Computed values

Crystal  Space group  Case  Functional  Result  experimental value
Ca3GeSe2S2  Cm  -  r2SCAN+rVV10  mean atomic volume 24.3 Å³/atom  -
Mg6SnO8  Fm-3m  -  DFT-r2SCAN  E_form -2.69 eV/atom  -
CsSc2ThTe2  P4/mmm  -  DFT-r2SCAN  bulk modulus B 41 GPa  -
KSc5Ir4Au2  P4/mmm  (001) surface  DFT-r2SCAN  surface energy 0.27 J/m²  -
Ba2CaLa5Ga12  R-3m  -  r2SCAN+rVV10  D_calc 5.55 g/cm³; formation energy ΔE_cp relative to the most competing phases 27 meV/atom; cohesive energy 3.91 eV/atom; N(E_F) 0.59 per eV per atom  -
InWO4  P2/c  -  r2SCAN+U  mean atomic volume 12.0 Å³/atom  -
Nd4Si2O7Te2Se (101) surface  I4_1/amd  -  DFT-r2SCAN  surface energy 0.63 J/m²  -
K3CuTe2  R-3c  -  DFT-HSE06  magnetic moment 0.00 Bohr magnetons per atom  -
CaCu5-type YCu5 (11-21) surface  -  -  DFT-r2SCAN  surface energy 1.53 J/m²  -
alpha′-gallium sesquisulfide  Cc  -  DFT-HSE06  calculated energy band gap 2.94 eV  band gap 2.8 eV
Hf4TaGe3  I4/mcm  -  DFT-r2SCAN  average energy of a set of vacancies 2.12 eV  -
ordered Zr0.25Ti0.75N  Pm-3m  -  DFT-r2SCAN  E_form -1.87 eV/atom  -
MnNiGe  P-62m  -  DFT-r2SCAN  D_calc 7.79 g/cm³; formation energy ΔE_cp relative to the most competing phases -77 meV/atom; cohesive energy 4.25 eV/atom; N(E_F) 0.47 per eV per atom  -
TlAcW2O8  I-4  -  DFT-HSE06  calculated energy band gap 4.08 eV  -
ReO3-type uranyl oxide  -  -  DFT-r2SCAN  magnetic moment 0.00 Bohr magnetons per atom  -
VP2O7  P-1  -  r2SCAN+U  shear modulus of elasticity 41 GPa; Young's modulus 94 GPa  -